Computed values

bixbyite In2O3, O-Ti pair (O_i–Ti_In), most stable configuration of each charge state by DD-r2SCAN (remark: the supercell may bias an open shell's anisotropy; not checked against measurements) => lowest principal value of the elastic dipole tensor for q = +2, EF = E_VBM (positive = expansive) 1.1 eV, median eigenvalue of Pij for q = +2 and EF = Ev (positive = lattice expansion) 2.7 eV, largest elastic dipole eigenvalue at charge +2, Fermi energy at the valence-band maximum (positive if the lattice expands) 7.2 eV
CuAu-I ordered GaInAs2 (P-4m2), Ru atom occupying a Ga lattice site, ordered alloy, lowest-energy configuration for each charge state by DD-r2SCAN (remark: not checked against measurements) => P_min (q = 0), lowest principal value of the elastic dipole tensor Pij (P > 0 for expansion) -4.1 eV, middle principal value of the elastic dipole tensor Pij at q = 0 (positive = expands the crystal) -3.3 eV, P1 in the 0 charge state (elastic dipole principal values ordered P1 ≥ P2 ≥ P3, positive for dilatation of the crystal) 2.4 eV
wurtzite AlN (P63mc), interstitial Ga, in the lowest form on its migration path by r2SCAN (remark: a rival form or path lies close; not checked against measurements) => lowest principal value of the elastic dipole tensor for q = +1, EF = E_VBM (positive = expansive) 9.1 eV, median eigenvalue of Pij for q = +1 and EF = Ev (positive = lattice expansion) 17.6 eV, largest elastic dipole eigenvalue at charge +1, Fermi energy at the valence-band maximum (positive if the lattice expands) 39.5 eV
wurtzite BeO, oxygen–beryllium divacancy (V_O–V_Be), most stable configuration of each charge state by DD-r2SCAN (remark: not checked against measurements) => P_min (q = 0), lowest principal value of the elastic dipole tensor Pij (P > 0 for expansion) 4.6 eV, middle principal value of the elastic dipole tensor Pij at q = 0 (positive = expands the crystal) 8.1 eV, P1 in the 0 charge state (elastic dipole principal values ordered P1 ≥ P2 ≥ P3, positive for dilatation of the crystal) 9.5 eV
MgO, interstitial Ag, lowest-energy structure on the migration pathway by HSE06 (remark: a rival form or path lies close; not checked against measurements) => lowest principal value of the elastic dipole tensor for q = +1, EF = E_VBM (positive = expansive) 25.8 eV, median eigenvalue of Pij for q = +1 and EF = Ev (positive = lattice expansion) 37.1 eV, largest elastic dipole eigenvalue at charge +1, Fermi energy at the valence-band maximum (positive if the lattice expands) 37.1 eV
ZrHfO4 (Pc), vacancy-F pair (V_O–F_O), ordered alloy, lowest-energy configuration for each charge state by r2SCAN (remark: not checked against measurements) => lowest principal value of the elastic dipole tensor for q = +1, EF = E_VBM (positive = expansive) -5.4 eV, median eigenvalue of Pij for q = +1 and EF = Ev (positive = lattice expansion) -3.1 eV, largest elastic dipole eigenvalue at charge +1, Fermi energy at the valence-band maximum (positive if the lattice expands) 2.6 eV
corundum (Al2O3), Al vacancy, most stable configuration of each charge state by DD-r2SCAN (remark: not checked against measurements) => lowest principal value of the elastic dipole tensor for q = -3, EF = E_VBM (positive = expansive) -0.9 eV, median eigenvalue of Pij for q = -3 and EF = Ev (positive = lattice expansion) 17.3 eV, largest elastic dipole eigenvalue at charge -3, Fermi energy at the valence-band maximum (positive if the lattice expands) 17.3 eV
monoclinic HfO2 (P21/c), Ti-C pair (Ti_Hf–C_O), most stable configuration of each charge state by DD-r2SCAN (remark: not checked against measurements) => lowest principal value of the elastic dipole tensor for q = -2, EF = E_VBM (positive = expansive) -3.2 eV, median eigenvalue of Pij for q = -2 and EF = Ev (positive = lattice expansion) 3.5 eV, largest elastic dipole eigenvalue at charge -2, Fermi energy at the valence-band maximum (positive if the lattice expands) 9.8 eV
cubic diamond (C), Cu at a substitutional site, most stable configuration of each charge state by r2SCAN => lowest principal value of the elastic dipole tensor for q = -1, EF = E_VBM (positive = expansive) 21.3 eV, median eigenvalue of Pij for q = -1 and EF = Ev (positive = lattice expansion) 21.5 eV, largest elastic dipole eigenvalue at charge -1, Fermi energy at the valence-band maximum (positive if the lattice expands) 35.9 eV
ZnGaInO4 (P2/m), W atom occupying an In lattice site, no cation disorder, lowest-energy defect geometry at each charge by HSE06 (remark: the supercell may bias an open shell's anisotropy; not checked against measurements) => lowest principal value of the elastic dipole tensor for q = +1, EF = E_VBM (positive = expansive) -5.7 eV, median eigenvalue of Pij for q = +1 and EF = Ev (positive = lattice expansion) -1.6 eV, largest elastic dipole eigenvalue at charge +1, Fermi energy at the valence-band maximum (positive if the lattice expands) 2.4 eV
alpha-quartz SiO2, Tc atom occupying a Si lattice site, most stable configuration of each charge state by r2SCAN (remark: the supercell may bias an open shell's anisotropy; not checked against measurements) => lowest principal value of the elastic dipole tensor for q = -1, EF = E_VBM (positive = expansive) 2.7 eV, median eigenvalue of Pij for q = -1 and EF = Ev (positive = lattice expansion) 6.3 eV, largest elastic dipole eigenvalue at charge -1, Fermi energy at the valence-band maximum (positive if the lattice expands) 12.9 eV
4H-SiC (P63mc), interstitial Pt, in its lowest form at each charge by DD-r2SCAN (remark: not checked against measurements) => P_min (q = 0), lowest principal value of the elastic dipole tensor Pij (P > 0 for expansion) 20.7 eV, middle principal value of the elastic dipole tensor Pij at q = 0 (positive = expands the crystal) 30.2 eV, P1 in the 0 charge state (elastic dipole principal values ordered P1 ≥ P2 ≥ P3, positive for dilatation of the crystal) 45.9 eV